Compound	Space group	Method	Theoretical band gap [eV]
Na2Si2O5 (sodium disilicate)	P2_1/c	HSE	6.33